Crystal, Space group, Theory, Remark, Result
Cu4Au3, "Immm, no. 71", r2SCAN meta-GGA, -, 400–700 nm absorption cross section per volume of a sphere in water in the small-particle limit 29 μm²/μm³; 700–1350 nm absorption cross section per volume of a sphere in water in the small-particle limit 1.7 μm²/μm³
TiVRhIn, "F-43m, no. 216", r2SCAN meta-GGA, -, Ti local moment 0.23 Bohr magnetons; V local moment 2.36 Bohr magnetons; Rh local moment 0.04 Bohr magnetons
CaCd2NpO6, "R3, no. 146", r2SCAN+U, -, O 2p orbital occupancy per atom 4.9; mean energy of the filled oxygen 2p states measured from the valence band edge -1.78 eV
Rb2NaHoCl6, I4/m, r2SCAN+rVV10, 4f levels left out, convex hull distance ΔE_hull 0.0 meV per atom; D_calc 3.32 g/cc